{"formula": "MnCo4Ni3", "sg": "P-4m2", "case": "Cu substituting for Ni (next to 8 Co, 2 Mn and 2 Ni), 8.33% Cu", "xc": "PBE", "cell parameter a [Å]": 3.558, "c-axis length [Å]": 7.045, "average distance from the dopant site to its 12 nearest neighbors [Å]": 2.522, "volumetric strain based on volume per atom [%]": 0.364}
{"formula": "HfSn3S8", "sg": "#10", "case": "As substitutional on S (site 2 of 4), 6.25% As doping", "xc": "PBE+D3(BJ)", "cell parameter a [Å]": 6.357, "lattice parameter b [Å]": 3.628, "c-axis length [Å]": 11.73, "average distance from the dopant site to its 3 nearest neighbors [Å]": 2.744, "volumetric strain based on volume per atom [%]": 0.658}
{"formula": "Mg4ZrSnO8", "sg": "#10", "xc": "r²SCAN", "cell parameter a [Å]": 5.139, "lattice parameter b [Å]": 3.092, "c-axis length [Å]": 9.915, "conventional unit cell angle β [°]": 90.44}
{"formula": "ScCuSTe", "sg": "#25", "case": "Pb substitutional on Sc, 1 in every 8 substituted", "xc": "r²SCAN", "cell parameter a [Å]": 4.056, "lattice parameter b [Å]": 4.909, "c-axis length [Å]": 4.535, "average distance from the dopant site to its 2 nearest neighbors [Å]": 2.689, "volumetric strain based on volume per atom [%]": 3.873}
{"formula": "MoS2 (molybdenum disulfide)", "case": "Re substitutional on Mo in a sheet, 1 in every 12 substituted", "xc": "PBE", "cell parameter a [Å]": 3.195, "vertical height h between the lowest and highest atoms [Å]": 3.112, "average distance from the dopant site to its 6 nearest neighbors [Å]": 2.389, "ΔA_atom/A_atom [%]": 0.812}
{"formula": "CdTe (cadmium telluride)", "xc": "PBEsol", "cell parameter a [Å]": 6.488, "experimental value": "a = 6.471 Å (zincblende)"}
{"formula": "NiO (nickel oxide)", "sg": "#225", "case": "Al substitutional on Ni, 12.5% Al doping", "xc": "PBEsol", "remark": "not the ground state", "cell parameter a [Å]": 4.107, "average distance from the dopant site to its 6 nearest neighbors [Å]": 1.928, "volumetric strain based on volume per atom [%]": 0.781}
{"formula": "ordered Hf0.5Zr0.5S2", "sg": "#11", "case": "Sb substitutional on Zr, 1 in every 4 substituted", "xc": "PBEsol", "cell parameter a [Å]": 6.524, "lattice parameter b [Å]": 3.766, "c-axis length [Å]": 10.11, "average distance from the dopant site to its 7 nearest neighbors [Å]": 2.671, "volumetric strain based on volume per atom [%]": 1.247}
{"formula": "ordered RuGe0.5Si0.5", "sg": "#4", "xc": "PBEsol", "cell parameter a [Å]": 4.752, "lattice parameter b [Å]": 4.761, "c-axis length [Å]": 4.768, "density [g/cc]": 9.326, "nearest-neighbor distance averaged over all atoms [Å]": 2.409, "conventional unit cell angle β [°]": 90.95}
{"formula": "Bi2InSbS2Te4", "case": "Mg substitutional on Bi (site 2 of 2) in a sheet, 1 in every 4 substituted", "xc": "r²SCAN", "cell parameter a [Å]": 4.264, "lattice parameter b [Å]": 7.213, "vertical height h between the lowest and highest atoms [Å]": 6.981, "average distance from the dopant site to its 6 nearest neighbors [Å]": 2.914, "ΔA_atom/A_atom [%]": -0.931}
{"formula": "HfNbCN", "sg": "#123", "xc": "PBEsol", "cell parameter a [Å]": 3.183, "c-axis length [Å]": 4.446, "density [g/cc]": 10.97, "nearest-neighbor distance averaged over all atoms [Å]": 2.223, "mean bond length at the N site for 6-fold coordination [Å]": 2.241}
{"formula": "tetragonal strontium titanate", "xc": "r²SCAN", "cell parameter a [Å]": 5.518, "c-axis length [Å]": 7.827, "density [g/cc]": 5.114, "nearest-neighbor distance averaged over all atoms [Å]": 2.099, "mean bond length at the Ti site for 6-fold coordination [Å]": 1.956, "experimental value": "a = 5.51, c = 7.798 Å (tetragonal, below 105 K); SrTiO3 (Pm-3m): density 5.13 g/cm³ (specific gravity)"}